[r2SCAN+rVV10] Si:ZrO2 in the antipolar Pbca phase, 6.25 cation% Si, film constrained in plane to the (001) net of the polar phase, biaxially strained by -1%, own lowest-energy orientation, alloy modeled by one Zr30Si2O64 SQS: mean Bader charge of Si = 3.27 e, mean Bader charge of Zr = 2.69 e, mean Bader charge of O = -1.36 e